Q: What does r2SCAN+U give for IrNpCu₂O₈ [Cmmm]?
A: The mean Bader charge on copper atoms is 1.32 e, the mean Bader charge on neptunium atoms is 2.81 e, the mean Bader charge on iridium atoms is 2.23 e and the mean Bader charge on oxygen atoms is -0.96 e.

Q: What does r2SCAN+rVV10 give for Tl₃BSe₂S [P2₁/m]?
A: The mean Bader charge on thallium atoms is 0.55 e, the mean Bader charge on boron atoms is 1.22 e, the mean Bader charge on selenium atoms is -0.85 e and the mean Bader charge on sulfur atoms is -1.19 e.

Task: estimate the r2SCAN result for Fe₅Nb₂TaB₂ [P4/mbm].
Answer: mean Bader charge on tantalum atoms 0.89 e, mean Bader charge on niobium atoms 1.25 e, mean Bader charge on iron atoms -0.38 e and mean Bader charge on boron atoms -0.75 e

Q: What does r2SCAN+rVV10 give for MnCsSbSe₃ [Cmc2₁]?
A: The mean Bader charge on cesium atoms is 0.80 e, the mean Bader charge on manganese atoms is 1.06 e, the mean Bader charge on antimony atoms is 1.03 e and the mean Bader charge on selenium atoms is -0.96 e.

Task: estimate the r2SCAN+rVV10 result for P₄O₇Se [P1̄].
Answer: mean Bader charge on phosphorus atoms 2.79 e, mean Bader charge on oxygen atoms -1.56 e and mean Bader charge on selenium atoms -0.23 e

Q: What does r2SCAN+rVV10 give for Li₂C₆H₄O₈S₂·2H₂O [P1̄]?
A: The mean Bader charge on lithium atoms is 0.91 e, the mean Bader charge on hydrogen atoms is 0.51 e, the mean Bader charge on carbon atoms is 0.15 e, the mean Bader charge on oxygen atoms is -1.36 e and the mean Bader charge on sulfur atoms is 3.41 e.

Q: What does r2SCAN give for Ga₂Rh₉W [P4/mmm]?
A: The mean Bader charge on tungsten atoms is 1.19 e, the mean Bader charge on rhodium atoms is -0.28 e and the mean Bader charge on gallium atoms is 0.67 e.

Q: What does r2SCAN give for Al₄V₂Hf [I4/mmm]?
A: The mean Bader charge on hafnium atoms is 1.19 e, the mean Bader charge on vanadium atoms is 0.32 e and the mean Bader charge on aluminum atoms is -0.46 e.